RbIBr<sub>6</sub> in P-1, No. 2
functional: DFT-HSE06
calculated band gap: 2.74 eV

IrCo<sub>6</sub>Ni<sub>5</sub> in Cmmm, No. 65
functional: DFT-HSE06
remark: doubtful: it includes the strain energy of another functional's geometry
ΔH<sub>f</sub>: -0.10 eV/atom

CaMgAg<sub>2</sub>Al<sub>2</sub> in P-3m1, No. 164
functional: DFT (LDA)
density of states within about 0.2 eV of the Fermi energy: 0.419 states/eV per atom

ordered Cd<sub>0.8</sub>Hg<sub>0.2</sub>S<sub>0.6</sub>Te<sub>0.4</sub> in Cm, No. 8
functional: DFT-r2SCAN
unit-cell edge length a: 14.44 angstrom
lattice constant b: 4.364 angstrom
c lattice constant: 10.64 angstrom
ρ: 5.727 g/cc
average nearest-neighbor distance: 2.610 angstrom
interaxial angle β in the conventional cell: 120.0 degrees

RbNa<sub>2</sub>Bi in Cmcm, No. 63
functional: DFT-HSE06
calculated band gap: 0.00 eV

CoAu3 in I4/mmm
functional: HISS
remark: not the ground state
magnetization M: 0.65 Bohr magnetons per atom

Ta2TiVC3 in Cm
functional: PET-OMat-S (machine-learned potential)
lowest Γ-point phonon frequency excluding acoustic modes (imaginary reported as negative): 140.4 cm⁻¹

W<sub>2</sub>MoVTe<sub>8</sub> in P3m1, No. 156, +1.5% biaxial strain in the (0001) plane
functional: rev-vdW-DF2
largest local magnetic moment (spin contribution): 0.822 μ_B
E<sub>strained</sub> − E<sub>unstrained</sub>: 4.743 meV/atom
avg. in-plane stress (+ = tension): 1.994 GPa

Ca<sub>4</sub>H<sub>6</sub>BrCl in C2/m, No. 12, +3% uniaxial strain along [010]
functional: DFT (LDA)
calculated E<sub>g</sub> (direct): 1.451 eV

SrCa7Ni4 in P1, +4.5% biaxial strain in the (100) plane
functional: HSE12s
calculated band gap: 0.00 eV

ordered Ta<sub>2</sub>In<sub>0.5</sub>Ga<sub>0.5</sub> in C2/m, No. 12, +1% biaxial strain in the (001) plane
functional: CHGNet 0.3.0 (machine-learned potential)
remark: doubtful: it relaxed to a cell whose proportions differ from the given one's by over 8%
atomic volume: 18.3 A^3/atom

Ti<sub>2</sub>NbSb in Ama2, No. 40, -2.25% biaxial strain in the (001) plane
functional: PET-OMat-S (machine-learned potential)
E<sub>strained</sub> − E<sub>unstrained</sub>: 8.922 meV/atom
avg. in-plane stress (+ = tension): -3.753 GPa